Computed values

ScMo3C4 in Pm-3m | DFT (r2SCAN) | crystallographic density D_x 7.46 g/cm3 | cohesive energy E_c 6.57 eV/atom | DOS at the Fermi level 0.403 per eV per atom